Calculated properties

1. NbW, (010) film, about 11 Å thick ({100} on the underlying cubic axes), with Re for the outermost W: PBEsol electron work function 4.10 eV
2. TiIrAu, (100) film, about 13 Å thick (on the ordered crystal's own axes), with Pt for the outermost Au: r²SCAN electron work function 4.74 eV